DFT results

compound & symmetry & case & theory & vacuum work function [eV] \\
\hline
PtCuAl(110) surface & F$\bar{4}$3m & 4.1-Å-thick slab & vdW-DF-cx & 4.74 \\
ScMoB$_2$(010) surface & Amm2 & 9.7-Å-thick slab & DFT-r2SCAN & 3.62 \\